First-principles data

## Fe₂Cu₆GeS₈ (P4̄m2, #115)
DFT (PBEsol) results
remark: not the ground state
volume: 16.6 Å³/atom

## ordered GaSbSe₁.₅Te₁.₅ (P2/m, #10)
r2SCAN+D3(BJ) results
volume: 27.2 Å³/atom